Simulation summary

When HfSi2C3 in P3m1 (at 6 GPa) is calculated with DFT (PBEsol), the volume is 11.7 Å³/atom.
When CuCo₃NbTa in R3m is calculated with r²SCAN+rVV10 (remark: doubtful: a missing or small moment may come from starting with too little spin, or none), the volume is 12.5 Å³/atom.
We ran PET-OMAD-S (machine-learned potential) on GaInPAs in Pmm2 (biaxially strained by +1.6% in the (001) plane) and found that its volume is 24.3 Å³/atom.
When HfZnCuLiS₄ in P222 (under uniaxial strain of +1% in the [010] direction) is calculated with DFT (r2SCAN), the volume is 20.4 Å³/atom.
When C₁₂H₁₆Cl₂AuN₄O₂ in P1̄ (at p = 2 GPa) is calculated with r²SCAN+D3(BJ), the volume is 9.0 Å³/atom.
When Ba2TiSnO6 in P4/mmm is calculated with DFT (r2SCAN), the volume is 13.5 Å³/atom.
When SnPbCu₂La₂ in P6̄m2 (biaxially strained by -1.6% in the (0001) plane) is calculated with DFT-LDA, the volume is 23.6 Å³/atom.
We ran N12 on In₃NaP₂Te₂ in P4̄m2 and found that its volume is 30.7 Å³/atom.